We ran PET-OMat-S (machine-learned potential) on the (11-20) surface of Mo2Ru3Ni in P3m1 (8.1 Å film) and found that its surface energy per unit area is 2.58 J m-2. When Ir10CoNi in Cm is calculated with MS1, the net magnetization is 0.23 μ_B/atom. When substitutional Ca on the Ta site in 2H-TaSe2 (1-in-8 replacement) is calculated with rVV10, the density of electronic states g(E) within roughly 0.4 eV on either side of the Fermi level is 0.616 states/eV per atom. We ran PBEsol+D3(BJ) on RbK3Sn2I12 in P1 and found that its E_form is -1.44 eV/atom. When GaBAsSb in Pmm2 is calculated with vdW-DF-C09, the density of electronic states g(E) within roughly 0.4 eV on either side of the Fermi level is 0.063 states/eV per atom. When MnNiCu2(100) in I4/mmm (slab thickness = 7.0 Å) is calculated with DFT-PBEsol, the average nearest-neighbor distance is 2.446 Å, the geometric slab thickness excluding atomic radii is 5.314 Å and the minimum nearest-neighbour distance is 2.418 Å. When PbCd2STe2(11-20) in P3m1 (slab thickness = 4.7 Å) is calculated with DFT-PBEsol, the ionization potential is 5.40 eV. When substitutional Au on the Ni site in Mg4NiCu2 in R-3m (1-in-4 replacement) is calculated with DFT-HSE06, the density of electronic states g(E) within roughly 0.4 eV on either side of the Fermi level is 0.304 states/eV per atom. We ran DFT-r2SCAN on Ga4N3P in Pm and found that its average distance from Ga to its 2 nearest neighbors is 1.990 Å. We ran DFT-r2SCAN on the neutral Ge vacancy (site 1 of 5) in Sn6Ge5Si in P3m1 (36-atom cell, chemical potentials of the pure elements) and found that its formation energy is 0.63 eV. When SrLaIr2Ge4 in Amm2 is calculated with DFT-PBEsol (remark: without LO-TO splitting), the top zone-centre optical mode is 253 cm⁻¹. When BaInSb(100) in Pnma (slab thickness = 8.2 Å) is calculated with DFT-HSE06, the computed bandgap energy is 0.00 eV.